Calculations on Si(OEt)4 adsorbed on bare Cu2O(111) (not dissociated, surface concentration 0.81E14 cm-2) with rev-vdW-DF2//r2SCAN+rVV10 (remark: not checked against measurements) yield an adsorption energy, defined as E(adsorbate/surface) − E(surface) − E(free adsorbate) of -1.74 eV.

With ωB97X-D3(BJ), we obtain for the reactant adduct in the vapor-phase ligand-exchange step IrHF5 + AlH3 → IrH2F4 + AlH2F (spin quartet) a molar entropy at 298 K and 1 bar referenced to the isolated reactants of -139.4 J/(mol K), a length of the additional F-Al bond between the two reactants of 1.92 Å, a MBO(F–Al) for the additional bond between reactants 1 and 2 of 0.49, a total Hirshfeld charge of the reactant 1 fragment of -0.12 e and an excess of spin-up over spin-down electrons on the first reactant's atoms of 2.03.

Calculations on Sn incorporated on the P sublattice in GaP (most stable configuration of each charge state) with r2SCAN (remark: the spin is unsure; not checked against measurements) yield an algebraically smallest eigenvalue of Pij, the elastic dipole tensor, in the +1 charge state with EF at the valence-band edge (positive if the crystal expands) of 6.7 eV, an intermediate principal double-force moment of the defect (elastic dipole, positive = expansive), charge +1, Fermi level at the top of the valence band of 6.7 eV and a largest elastic dipole eigenvalue at charge +1, Fermi energy at the valence-band maximum (positive if the lattice expands) of 13.6 eV.

With RPBE//r2SCAN+rVV10, we obtain for the reaction Co* + 2 Cl* + 2 H2(g) → CoH2(g) + 2 HCl(g) at the added Co atom (originally bonded to 4 Cl) on CoCl2(10-14) + 1 CoCl2 unit (A = 1.49 nm² per surface cell) (remark: r2SCAN+rVV10 missed its lab check on which materials etch; its electronic state is in doubt) a ΔE_rxn per atom removed (overall reaction) of 3.40 eV.

With r2SCAN, we obtain for β-Ga2O3 (space group C2/m) doped with 3.2×10²¹ cm⁻³ P (8.33% substitution on the Ga sublattice) (neutral dopant in a periodic supercell, site coordinated by 4 O, undoped r2SCAN lattice parameters, Cs site symmetry, without SOC) (remark: not checked against measurements; another form is close in energy, and other methods may prefer it) a ΔE_VBM (doped minus undoped, host cores aligned) of -0.080 eV, a retained spectral weight at the valence band maximum (VBM) of 68 % and a P share of the VB edge of 0.2 %.

Calculations on a freestanding 1.7 nm thick membrane with (10-10) surface orientation, made of hexagonal Co (P6_3/mmc) (16 atomic layers, both surfaces Co-terminated and cleaved 0.71 Å above the next layer, T = 300 K, transport along [1-210]) with PBEsol (remark: not checked against measurements) yield a ballistic conductance divided by width (Gb/W) of 25.0 G₀/nm, a ballistic conductance per unit cross-sectional area of 1.14 ×10¹⁵ S/m², a ballistic G/A as a fraction of the bulk value of 1.02, a conductivity ratio σ/σ_bulk assuming equal, constant relaxation times of 1.02 and a majority-spin fraction of the ballistic conductance of 45 %.

With r2SCAN, we obtain for an O atom (bonded to 1 In and 2 Ga; 3.74 Å from the defect) at an O vacancy (charge +2; the missing O was bonded to 1 In and 2 Ga; nearest metals Ga at 2.1 Å, In at 2.3 Å, Ga at 3.1 Å, Ga at 3.5 Å and In at 3.6 Å) in amorphous oxide of In and Ga in the atomic ratio 1:5 (remark: such values missed their lab check; a learned potential made the glass) an oxygen-17 quadrupolar coupling C_Q of 3.94 MHz and a ηQ of 0.44.

Calculations on the gas-phase formation of MoO2(CH3CH2O)Br and HBr from MoO2Br2 and CH3CH2OH by protonolysis with ωB97X-D3(BJ) yield a reaction entropy change ΔS at 298 K and a pressure of 1 bar of -15.5 J/(mol K) and a reaction zero-point energy change ΔE_ZPE of -11.0 kJ/mol.

With HSE06+D3(BJ)//r2SCAN+rVV10, we obtain for Fe_4 on clean Si(100)-p(2×2) with buckled dimers (adsorption only, no surface reaction) (remark: the same calculation in r2SCAN+rVV10 missed its lab check; an atom lies within the surface; may include a change of the surface itself; the lowest form lies wholly beneath the top layer; the two forms lie at unlike depths, so it's no preference of shape; another search's cluster is lower in this method; rests on an intact structure that is metastable against reacting with the surface; its magnetic state differs between methods; the flat form isn't level) an E_upright/heaped − E_flat of -0.14 eV.

With HSE06 ΔSCF on r2SCAN geometries, we obtain for the O atom (of those within 4 Å) whose 1s level changes most at an O vacancy (charge +2) in amorphous oxide of In and Ga in the atomic ratio 1:2 (remark: not checked against measurements; a learned potential made the glass; without the cell's charged background, about 0.2 eV higher per unit of positive charge; some sites include a lasting rearrangement of the glass) a mean O 1s core-level binding-energy shift over 37 sites (relative to the O mean in the defect-free film) of 0.39 eV, a XPS binding-energy shift of O 1s from the oxygen average in the defect-free film (lowest value among 37 sites) of -0.62 eV, a maximum ΔEB(O 1s) over 37 sites, referenced to the mean for O in the defect-free film of 1.17 eV, an O 1s ⟨ΔEb⟩ over the 8 sites with bonds to 3 Ga (zero at the mean O binding energy of the film without defects) of 0.75 eV, a mean core-level binding-energy shift ΔEB of O 1s (5 sites bonded to 2 In and 1 Ga, zero at the O average of the defect-free film) of -0.01 eV and a mean core-level binding-energy shift ΔEB of O 1s (6 sites bonded to 2 In and 2 Ga, zero at the O average of the defect-free film) of 0.47 eV.

With HSE06, we obtain for Zn incorporated on the Al sublattice paired with interstitial H in AlN (charge +1, spin 1/2, about Cs symmetry, nucleus: Al with 4 N at 1.88 to 1.90 Å, 4.94 Å from the atom with the most spin, mean of 2 alike) an aluminum-27 nuclear quadrupole coupling eQV_zz/h of -1.87 MHz, a quadrupolar asymmetry parameter ηQ of 0.26, a ∫(ρ↑ − ρ↓) dV over the atom's Voronoi cell of 0.004 electrons, a p-projected spin magnetization within the atom's PAW sphere of 0.003 electrons and a d-projected spin magnetization within the atom's PAW sphere of 0.003 electrons.

With r2SCAN, we obtain for an In atom (bonded to 5 O; 3.70 Å from the defect) at an O vacancy holding one H (charge +1; as H on metal; the missing O was bonded to 2 In and 2 Zn; nearest metals Zn at 1.9 Å, Zn at 1.9 Å, In at 2.1 Å, In at 2.5 Å and Zn at 3.7 Å) in amorphous In-Ga-Zn oxide (In:Ga:Zn = 3:1:1) (remark: such values missed their lab check, which had only other elements; a learned potential made the glass) a quadrupole coupling constant C_Q of ¹¹⁵In of 129 MHz and a ηQ of 0.67.

With PBEsol, we obtain for Ta-site Hf at an edge dislocation with b ∥ ⟨100⟩ in cubic Ta (Im-3m) (Burgers vector b = ⟨100⟩, ξ = ⟨011⟩, glide on (011), linear defect density of 1 per 9.3 Å) a bulk value of the shortest Hf bond length of 2.89 Å and a net charge on the hafnium atom from Löwdin population analysis, in the bulk of -0.05 e.

With TASK on r2SCAN geometries, we obtain for diamond (Fd-3m structure) in which tin substitutes for 1.56% of the carbon atoms (2.8×10²¹ impurities per cubic centimeter) (periodically doped with neutral impurities, r2SCAN cell parameters from before doping, excluding SOC) (remark: not checked against measurements) a host-band free-carrier density normalised to the dopant density of 0.00.

With r2SCAN on HSE06 geometries, we obtain for interstitial Mo in 4H-SiC (4H polytype, charge +1, spin 1/2, about C3v symmetry, nucleus: Si with 4 C at 1.86 to 1.89 Å, 4.91 Å from the atom with the most spin, mean of 3 alike) a ∫(ρ↑ − ρ↓) dV over the atom's Voronoi cell of 0.002 electrons.

Calculations on Pb incorporated on the Zr sublattice in monoclinic ZrO2 (P2_1/c) (total spin moment of 0 μB in the 0 charge state and 1 μB in the -1 charge state) with HSE06 (remark: one charge is never the lowest (negative U); such values missed their lab check) yield an emission linewidth at 0 K for electron capture by the 0 charge state of 0.61 eV.

Calculations on Ge incorporated on the La sublattice paired with Si incorporated on the La sublattice in A-type La2O3 (charge +1, spin 1/2, about C1 symmetry, nucleus: La with 7 O at 2.31 to 3.01 Å, 4.88 Å from the atom with the most spin) with HSE06 (remark: this charge is never the stable one; the isotropic part lacks core polarization) yield a ¹³⁹La Fermi contact hyperfine coupling of 12.9 MHz and an anisotropic ¹³⁹La hyperfine coupling constant b (A∥ = a + 2b) of 2.39 MHz.

Calculations on an H atom (neighbours In at 1.88 Å (which has 4 O), In at 1.97 Å (4 O); nearest O at 2.73 and 2.85 Å) at an O vacancy holding one H (charge 0; as H on metal; the missing O was bonded to 3 In; nearest metals In at 2.3 Å, In at 2.3 Å, In at 3.0 Å, Zn at 3.2 Å and Ga at 3.2 Å) in low-density amorphous InGaZnO4 (4.75 g/cm³) with r2SCAN (remark: a learned potential made the glass; this form is never the stable one in HSE06) yield an integrated s spin density within the atom's PAW sphere of 0.016 electrons.

With r2SCAN with HSE06 band edges, we obtain for Cl on P's site in GaAl3P4 (P-43m) (an ordered alloy) (remark: a charge may not be stable) a (+2/+1) level relative to the valence band maximum of 1.80 eV, a (+2/+1) level's depth below the conduction band minimum of 0.51 eV, a (+1/0) level relative to the valence band maximum of 1.90 eV and a (+1/0) level's depth below the conduction band minimum of 0.41 eV.

With r2SCAN on r2SCAN+rVV10 geometries, we obtain for a surface Cu atom (bonded to 9 Cu, and to W of the adsorbate; level with the adsorbate-free surface's top heavy atom; one of 2 alike) beside the adsorbed product of the step W(CO)6 → W(CO)5* + CO* on clean (111) surface of copper (surface concentration Γ = 1.14 nm⁻²) (remark: the product may have lower forms) a Bader charge on Cu in the ground state of -0.06 e and a Bader charge of Cu with the core hole (hole charge included) of 0.45 e.

Calculations on B-Gd co-doped wurtzite AlN with 4.17% B and 4.17% Gd on the cation sites (stress-free, single Al44B2Gd2N48 special quasirandom structure, collective polarization reversal through the hexagonal-BN-like intermediate) with LDA (remark: the same calculation in r2SCAN+rVV10 missed its lab check; real films switch at far lower fields) yield an Ec,int from the path's maximum slope, forward direction of 29.7 MV/cm and a theoretical intrinsic coercivity from the steepest slope of the polarization-reversal path, backward of 30.7 MV/cm.

Calculations on the reaction Ti(N(CH3)2)4* → Ti(CH3NCH2)(N(CH3)2)3* + H* on Si-terminated C54-TiSi2(111) precovered with 13.2 H per nm² (lateral cell area: 1.82 nm²) with RPBE//rev-vdW-DF2 (remark: the layer has a lower arrangement that the search missed; the surface itself rearranges; counts from the reactant's rearranged layer; the search may have missed a lower arrangement of the layer; may include a further rebuilding of the surface) yield a transition-state energy relative to that on the clean surface, both referenced to the gas phase of 0.74 eV.

With r2SCAN on r2SCAN+rVV10 geometries, we obtain for a surface Zn atom (bonded to 3 O, and to O of the adsorbate; 1.4 Å below the adsorbate-free surface's top heavy atom) beside the adsorbed product of the step OH* + EtOH → OEt* + H2O on hydroxylated (0001) slab of wurtzite ZnO (bridging OH: 5.6 nm⁻²) (surface concentration Γ = 0.92 nm⁻²) (remark: the slab has an unscreened polarization field; the product may have lower forms) a Bader charge on Zn in the ground state of 1.27 e and a Bader charge of Zn with the core hole (hole charge included) of 1.84 e.

Calculations on RhH(CO)* → RhH* + CO* on Rh(111) with harmonic transition-state theory on optB88-vdW//rev-vdW-DF2 (remark: the same calculation in rev-vdW-DF2 missed its lab check on barriers; a ligand is bound by another atom than usual) yield a base-10 logarithm of the forward reaction rate constant in s⁻¹ at 200 °C of 10.6, a base-10 logarithm of the forward reaction rate constant in s⁻¹ at 300 °C of 11.1 and a base-10 logarithm of the forward reaction rate constant in s⁻¹ at 400 °C of 11.4.

Calculations on the reaction N-H* + N-AlMe(OiPr)* → (N)2Al(OiPr)* + CH4 (later ligand exchange; following N-H* + AlMe2(OiPr) → N-AlMe(OiPr)* + CH4; the grafted Al is bonded to one N and two NH2 of the surface) on β-phase Si3N4(0001) at coverages of 6.0 NH2 nm⁻² and 6.0 NH nm⁻² (lateral cell size 1.50 nm²) with r2SCAN+rVV10 (remark: other bonds change too; charges from the smooth valence density) yield a Bader partial charge q of the Al reaction center in the transition state of 2.42 e and a Bader partial charge q of the C reaction center in the transition state of -0.56 e.

With r2SCAN+rVV10, we obtain for an unsupported (10-10) slab of corundum-type α-Ga2O3 (space group R-3c) containing 10 cation layers (indexed with a = 5.0 Å, b = 5.0 Å, c = 13.4 Å, coverage of 3 HF per 67 Å² on each surface) (remark: not checked against measurements) a mean cation–anion bond length in cation layer 1 (numbered from the surface, average of the two faces) of 1.920 Å, a mean cation–anion bond length in cation layer 2 (numbered from the surface, average of the two faces) of 1.970 Å, a mean cation–anion bond length in cation layer 3 (numbered from the surface, average of the two faces) of 1.974 Å, a mean cation–anion bond length in cation layer 4 (numbered from the surface, average of the two faces) of 1.984 Å and a mean cation–anion bond length in cation layer 5 (numbered from the surface, average of the two faces) of 1.984 Å.

With r2SCAN, we obtain for a Zn atom (bonded to 4 O; 3.79 Å from the defect) at an O vacancy (charge +2; the missing O was bonded to 3 In and 1 Zn; nearest metals In at 2.3 Å, In at 2.3 Å, In at 2.4 Å, Zn at 2.8 Å and Zn at 3.3 Å) in amorphous mixed oxide of indium, gallium and zinc in the atomic proportions 2:1:3 (remark: not checked against measurements; a learned potential made the glass; without the cell's charged background, about 0.2 eV higher per unit of positive charge; with the core hole its sign may differ) an initial-state Zn 1s binding energy relative to the average for zinc in the defect-free film of 0.62 eV and a Zn 1s binding energy shift without final-state effects, relative to the same atom in the absence of the defect of 0.36 eV.

With BEEF-vdW on rev-vdW-DF2 geometries, we obtain for an ordered monolayer of the alkyne C12H5F17 (R-C≡CH → RCC* + ½ H2, R = 1H,1H,2H,2H-perfluorodecyl) on bare Pt(111) (remark: this kind of calculation missed its lab check) a grafting density σ with minimum energy per molecule (σ = 2.5, 3 or 3.75) of 2.50 molecules/nm².

Calculations on the gas-phase ligand-exchange reaction SnCl2 + SiF4 → SnClF + SiClF3 with PBE0-D3(BJ)//ωB97X-D3(BJ) (remark: not checked against measurements) yield an enthalpy change at 298 K from the separated reactants to the singlet activated complex of step 2 of 2 of 62.9 kJ/mol.

Calculations on the band of the antisymmetric deformation of CH3 bonded to Pt (mixed with the antisymmetric deformation of CH3 bonded to C; antisymmetric deformation of CH3 bonded to Ir; 5 modes per cell) at the reacting site after the step Pt(MeCp)Me3 → Pt(MeCp)Me2* + Me* on bare Ir(111) (1.0 nm² cell) with r2SCAN+rVV10 (remark: such values missed their lab check in r2SCAN+rVV10; other bonds also changed, which the equation doesn't show; the product may have lower forms) yield a harmonic frequency ω of the band's lowest-frequency mode of 1419 1/cm and a harmonic vibrational frequency of the band's highest mode of 1450 1/cm.

With harmonic transition-state theory on optB88-vdW//rev-vdW-DF2, we obtain for HCl* → Cl* + H* on Si-terminated NbSi2(10-12) with 9.1 Cl/nm² preadsorbed (lateral cell area: 1.53 nm²) (remark: the same calculation in rev-vdW-DF2 missed its lab check on clean surfaces' barriers; the layer has a lower arrangement that the search missed; the surface itself rearranges; counts from the reactant's rearranged layer; the search may have missed a lower arrangement of the layer; may include a further rebuilding of the surface) a log10 of the reactive sticking probability at 300 °C, assuming no blocking by the layer of -8.9.

With PBEsol, we obtain for layered hexagonal (held flat) AlN with Mg on 16.7% of the cation sites and Zr on 16.7% of the cation sites (clamped to the wurtzite phase's (0001) plane at +3% biaxial strain, one quasi-random Al32Mg8Zr8N48 cell) (remark: not checked against measurements) a lattice parameter a of 3.348 Å and a c-axis length of 4.386 Å.